TiPS3 (R-3, #148), atomically thin sheet, 1 monolayer / DFT (r2SCAN) / vacuum work function: 4.12 eV
3C-silicon carbide (F-43m, #216), (110) surface, hydrogen-terminated film, 4.6 Å thick / hybrid DFT (HSE06) / EA: 2.16 eV